Computed values

InAl(BO3)2 [No. 148], neutral oxygen vacancy (VO) by r2SCAN with the RPA's correction => formation energy of a neutral O vacancy including the random phase approximation correction 6.36 eV
TaSbO5 [No. 9], neutral oxygen vacancy (VO) by r2SCAN with the RPA's correction => formation energy of a neutral O vacancy including the random phase approximation correction 2.88 eV
PbHfO3 [R3c], neutral O vacancy by r2SCAN with the RPA's correction => formation energy of a neutral O vacancy including the random phase approximation correction 5.93 eV
K2MgNiSi2O7 [No. 149], neutral oxygen vacancy (VO) by r2SCAN+U with the RPA's correction => formation energy of a neutral O vacancy including the random phase approximation correction 6.22 eV
normal spinel Mg2TiO4, neutral oxygen vacancy (VO) by r2SCAN with the RPA's correction => formation energy of a neutral O vacancy including the random phase approximation correction 6.84 eV
NbSbO5 [No. 2], neutral oxygen vacancy (VO) by r2SCAN with the RPA's correction => formation energy of a neutral O vacancy including the random phase approximation correction 2.87 eV
delafossite AgScO2 [R-3m], neutral O vacancy by r2SCAN with the RPA's correction => formation energy of a neutral O vacancy including the random phase approximation correction 4.93 eV
InSiAsO6 [P312], neutral O vacancy by r2SCAN with the RPA's correction => formation energy of a neutral O vacancy including the random phase approximation correction 4.85 eV
Ba2HfTaO6 [Fm-3m], neutral O vacancy by r2SCAN with the RPA's correction => formation energy of a neutral O vacancy including the random phase approximation correction 7.08 eV
SrCa3Hf4O12 [No. 146], neutral oxygen vacancy (VO) by r2SCAN with the RPA's correction => formation energy of a neutral O vacancy including the random phase approximation correction 7.20 eV